DFT results

triplite (manganese(II) phosphate fluoride), (1 0 1) slab by r2SCAN+U → surface energy 0.8 J/m^2